First-principles data

With RPA@r2SCAN, we obtain for ZrNbF$_6$ in Fm$\bar{3}$m (remark: doubtful: a missing or small moment may come from starting with too little spin, or none) an enthalpy of formation of -3.04 eV atom⁻¹.
Calculations on Pb$_2$VMo$_2$Se$_{10}$ in P$\bar{3}$m1 with r2SCAN+rVV10 (remark: doubtful: it includes the strain energy of another functional's geometry) yield an enthalpy of formation of -0.28 eV atom⁻¹.
With PET-OMat-S (machine-learned potential), we obtain for MgNbRh2 in Fm-3m an enthalpy of formation of -0.48 eV atom⁻¹.
Calculations on VGaF3 in Pm-3m with r2SCAN+rVV10 yield an enthalpy of formation of -2.43 eV atom⁻¹.